Compound & System & Functional & Remark & Result \\
\hline
fluorinated ($\bar{1}$11) facet of m-HfO$_{2}$ (θ_F = 18.3 nm⁻²) & surface F atom (bonded to 3 Hf; 3.6 Å below the adsorbate-free surface's top heavy atom; one of 2 alike) beside intact adsorbed NMe3, adsorption density 0.76 nm⁻² & HSE06 ΔSCF on r2SCAN+rVV10 geometries & its lab check passed, but had no case like this; the surface is metastable, as it has a lower form; a bond of the surface opens & E$_{B}$(F 1s) (adsorbate-free surface E$_{vac}$ = 0, calibrated to one experimental line) 692.86 eV \\
Si(100)-(2×1), with one F on each dimer atom & surface F atom (bonded to Si, and to Al of the adsorbate; level with the adsorbate-free surface's top heavy atom) beside intact adsorbed AlMe2(OiPr), coverage 0.85 per nm² & PBEsol ΔSCF on r2SCAN+rVV10 geometries & its lab check passed, but had no case like this; at best metastable, as a reacted form is lower & E$_{B}$(F 1s) (adsorbate-free surface E$_{vac}$ = 0, calibrated to one experimental line) 693.03 eV \\
clean Cu(111) & F atom (bonded to Si; one of 3 alike) of intact adsorbed SiF3, adsorption density 1.14 nm⁻² & RPBE ΔSCF on r2SCAN+rVV10 geometries & its lab check passed, but had no case like this & F 1s binding energy (referenced to the Fermi level, calibrated to one measured line) 685.47 eV \\